r2SCAN with semicore states gives an In atom (bonded to 6 O at 2.05 to 2.27 Å) in amorphous In-Ga-Zn oxide (In:Ga:Zn = 3:2:1) (defect-free, quenched sample 1) (remark: such values missed their lab check, which had only other elements; a learned potential made the glass) a QCC C_Q for In-115 of 224 MHz.
HSE06-D3(BJ)//r2SCAN+rVV10 gives the reaction GeH2* → Ge* + H2(g) (elimination from an adsorbed fragment; the group's H leaves with one of its own H atoms) bridging neighbouring atoms of two dimers in one row (Si and Si) on Si(001)-(2×1) with no spectator adsorbates around the reaction site (2.36 nm² simulation cell) (remark: not checked against measurements; a state with two lone dangling bonds may have a lower, spin-polarized form; includes a rearrangement after desorption) a desorption energy E_des (gaseous product) of -0.52 eV.